When Sc on the Mg site adjacent to Ga on the Mg site in magnesium oxide (charge +1, spin 1/2, about C2v symmetry, nucleus: Mg with 6 O at 2.08 to 2.11 Å, 4.13 Å from the atom with the most spin, mean of 2 alike) is calculated with r²SCAN on HSE06 geometries (remark: this charge is never the stable one), the ²⁵Mg quadrupolar coupling constant CQ is 0.65 MHz and the N↑ − N↓ in the atom's Voronoi cell is 0.007 electrons.